We ran r2SCAN on tetragonal KMg₂RbSb₂ [P4mm] and found that its crystallographic density D_x is 3.477 g/cc, its mean NN distance is 3.176 Å, its a is 4.854 Å, its length of lattice vector c is 8.446 Å and its ⟨d_NN⟩ (Sb site, 4-fold coordination) is 2.925 Å.

We ran PBEsol on tetragonal CdP₂Pb [I4̄2d] and found that its softest optical mode frequency at q = 0 (negative if unstable) is 47.56 cm⁻¹, its lattice thermal conductivity (κ_xx + κ_yy + κ_zz)/3 at 300 K is 14.99 W/m-K, its phonon thermal conductivity κ_ph in the plane normal to c at 300 K is 14.60 W/m-K, its c-axis κ_lat at 300 K is 15.77 W/m-K and its directionally averaged lattice thermal conductivity at 300 K without isotope scattering is 15.35 W/m-K.

When triclinic Ga₂In₂S₃Se₂Te [P1] is calculated with MACE-MPA-0 (machine-learned potential), the softest optical mode frequency at q = 0 (negative if unstable) is 44.89 cm⁻¹.

We ran PBEsol on tetragonal CsFH₂Mg [P4/mmm] and found that its bulk modulus B_0 is 44 GPa.

When Ru2Cu [P-6m2] is calculated with PET-OMat-S (machine-learned potential), the formation energy is 0.19 eV atom⁻¹.

When monoclinic CNNbZr₂ [C2] is calculated with HSE12s, the volume is 13.9 Å³ per atom.

We ran PBEsol on tetragonal H₂Sr₂Te [I4/mmm] and found that its bulk modulus B_0 is 39 GPa.

We ran MACE-MPA-0 (machine-learned potential) on orthorhombic Nb₂NiSi₂ [Immm] and found that its volume is 14.2 Å³ per atom.

When Pb6GeSn5 [P3m1] is calculated with PBEsol, the volume is 36.8 Å³ per atom.

We ran r2SCAN+rVV10 on orthorhombic F₇InLuSc [Amm2] and found that its formation energy is -3.82 eV atom⁻¹.

We ran r2SCAN on monoclinic F₈InPd₂ [C2/m] and found that its a is 9.019 Å, its lattice parameter b is 6.861 Å, its length of lattice vector c is 4.929 Å, its crystallographic density D_x is 5.304 g/cc, its mean NN distance is 1.970 Å and its interaxial angle β in the conventional cell is 100.0 deg.

We ran PET-OMat-S (machine-learned potential) on trigonal As₂Be₂LiNa [P3̄m1] and found that its formation energy is -0.43 eV atom⁻¹.

When monoclinic dicopper tin trisulfide (+0.5% uniaxial deformation along [001]) is calculated with MACE-MPA-0+D3(BJ) (machine-learned potential), the E(ε) − E(0) is 0.087 meV per atom and the uniaxial stress σ (positive in tension) is 0.289 GPa.

We ran r2SCAN on rhombohedral AsGa₄N₂P [R3m] and found that its crystallographic density D_x is 5.302 g/cc, its mean NN distance is 2.079 Å, its a is 3.554 Å, its length of lattice vector c is 35.46 Å and its mean distance between the Ga site and its first-shell neighbors is 2.079 Å.

We ran PET-MAD-S 1.6 (machine-learned potential) on KNa2Sb [R3m] (remark: without LO-TO splitting) and found that its highest optical phonon frequency at Γ is 196 cm⁻¹.

We ran r2SCAN-L on tetragonal Ge₂Nb₂TaZr [P4mm] and found that its computed band gap is 0.00 eV.